Calculated properties

formula & symmetry & system & method & result & measured \\
\hline
AlCu2InS4 & I-42m, #121 & - & OFR2 & V/N 19 Å³/atom & - \\
AlInSTe & Pm, #6 & (001) in-plane biaxial strain of +1%, no out-of-plane cell relaxation & PBEsol & average nearest-neighbour interatomic distance 2.549 Å; shortest Al nearest-neighbour distance 2.304 Å; longest Al bond length in the first coordination shell 2.717 Å & - \\
AuSi2SrZn & F222, #22 & - & PBEsol & N(E) within ~0.4 eV of E_F 0.232 states/eV per atom & - \\
Li2PRbS4 & I-42m, #121 & - & SOGGA & V/N 22 Å³/atom & - \\
InLiPtZr & F-43m, #216 & +1% biaxial strain parallel to (001) & r2SCAN & strain energy E_s 1.708 meV per atom; avg. in-plane stress (+ = tension) 1.746 GPa & - \\
C15 Co2Zr & - & uniaxially strained by -0.8% along [001] & PBEsol & electron-phonon resistivity at 300 K 42 micro-ohm cm & - \\
BaNa2S4Si & I-42m, #121 & - & mBEEF & directionally averaged hole effective mass (harmonic mean) 1.421 m0 & - \\
KScTe2 & P-3m1, #164 & - & r2SCAN & V/N 33 Å³/atom & - \\
SrCaNI & R-3m & - & PBEsol & static k value 16 & - \\
C49-titanium disilicide & - & uniaxially strained by +4.5% along [001] & HSE06 & lowest optical-branch frequency at the BZ center (negative for an imaginary mode) 189.6 cm^-1 & - \\
Mo5Ti & Cmmm, #65 & - & HSE06 & N(E) within ~0.2 eV of E_F 0.375 states/eV per atom & - \\
CdInPSe & R3m, #160 & - & MACE-MPA-0 (machine-learned potential) & V/N 28 Å³/atom & - \\
GaN (gallium nitride) & - & shear strain of +1.5% between the [0001] and [1-100] directions & PET-OMAD-S (machine-learned potential) & direction-averaged lattice contribution to the thermal conductivity at 300 K 206.3 W/m·K; κ_L (⊥ c, 300 K) 207.4 W/m·K; lattice contribution to the c-axis thermal conductivity at 300 K 204.2 W/m·K; isotropic average of the lattice thermal conductivity tensor at 300 K in the absence of isotopic disorder 271.7 W/m·K & GaN (P63mc): thermal conductivity = 2 W/(cm K) (single crystal, 1e+18 carriers per cm³, in the basal plane, 298 K, n-type, laser flash), thermal conductivity = 2 W/(cm K) (single crystal, 1e+18 carriers per cm³, along c, 298 K, n-type, laser flash); unstrained GaN (P63mc): thermal conductivity = 2.3 W/(cm K) (bulk) \\
AlAsGaIn2P3 & Cm, #8 & -1% biaxial strain parallel to (010) & PBEsol & lowest optical-branch frequency at the BZ center (negative for an imaginary mode) 59.21 cm^-1 & - \\
NiP2V & P63/mmc, #194 & - & SevenNet-l3i5 (machine-learned potential) & ΔH_f -0.6 eV per atom & - \\
Na2O6SnTe & R3, #146 & - & HSE06 & computed E_g 4.4 eV & - \\